formula; space group; system; method; result; measured
Ca3MgC4N8; R-3m, rhombohedral; -; PET-MAD-S 1.6 (machine-learned potential); formation energy -0.99 eV per atom; -
Nb2Ta4Mo3; P-3m1, trigonal; lattice parameters set to Nb2W4Mo3 values; MS-B86bl; calculated E_gap 0.00 eV; -
germanium oxide (GeO2); C2/m, monoclinic; under uniaxial strain of +1% in the [001] direction, other dimensions fixed; DD-RSH-CAM+SOC; calculated lowest direct bandgap 9.425 eV; unstrained GeO2 (rutile, P42/mnm): band gap = 4.6 eV
AuPd2SnBi; P3m1, trigonal; -; WC; N(E) within ~0.2 eV of EF 0.487 states/eV per atom; -
MnNiGa4; P4/mmm; -; PBEsol+DMFT; "largest persistent d-electron local moment in the paramagnet 2.734 Bohr magnetons; largest instantaneous d-electron local moment 3.114 Bohr magnetons"; -
Pd8AgAu; P2/m; -; MGGAC; N(E) within ~0.2 eV of EF 1.591 states/eV per atom; -
Be3Hg3SeTe5; P3m1, trigonal; -; DFT-HSE06; V/N 27.6 Å³ per atom; -
TiNb2Cd; P42/mmc; -; PBEsol+SOC; N(E) within ~0.2 eV of EF 1.385 states/eV per atom; -